Computed values

1. amorphous MoO3 slab with a surface OH density of 4.1 per nm², modeling the native oxide on molybdenum, reaction Si(nPr)(OMe)3 → Si(nPr)(OMe)2* + OMe* (Si(nPr)(OMe)3 = trimethoxy(propyl)silane), in-plane cell area 1.46 nm², pressure of the gas 10 Pa: transition-state theory on ωB97M-V//r2SCAN+rVV10 (remark: r2SCAN+rVV10 missed its lab check on sticking probabilities; from a constrained structure, not a true saddle; one patch of a glass that a learned potential made; with estimated vibrations) Arrhenius activation energy of the reaction from the adsorbed state (250 °C) 0.85 eV, log10 of the rate constant of the reaction from the adsorbed state in s⁻¹ (250 °C) 3.7, log10 of the reverse rate constant in s⁻¹ (250 °C) 2.5, log10 of the forward rate per site in s⁻¹, ignoring the reverse reaction (250 °C) -2.6